First-principles data

a ZrSSe (S-Zr-Se from the bottom) on SnS<sub>2</sub> bilayer sliding from AbC AcB to AbC BaC stacking (site order bottom to top, uppercase = anion, coherently strained layers) was studied in r2SCAN+rVV10 (remark: not checked against measurements), where its lattice parameter equals 3.692 Å, its isotropic in-plane strain imposed on the SnS<sub>2</sub> layer equals 1.02 %, its (a − a<sub>0</sub>)/a<sub>0</sub> of the ZrSSe (S-Zr-Se from the bottom) layer under biaxial strain equals -1.09 %, its size of the electrostatic potential jump across an isolated ZrSSe layer strained to this lattice equals 0.051 V, its change in the electrostatic potential step (top vacuum minus bottom vacuum) equals -37.4 mV and its switchable out-of-plane polarization P_2D (half the absolute change in dipole per area) equals 0.166 pC/m.